PtCoO2 (0001) deposited on NaInS2 (10-14) | r2SCAN+rVV10 (remark: this method failed a lab check: work of separation) | W_sep 2.59 J m⁻²